Calculated properties

We ran ωB97M-V//ωB97X-D3(BJ) on gaseous TeCl(NiPr2) (name: chloro(diisopropylamido)tellurium) and found that its ΔE_relax (anion, neutral geometry → anion geometry) is -1.23 eV.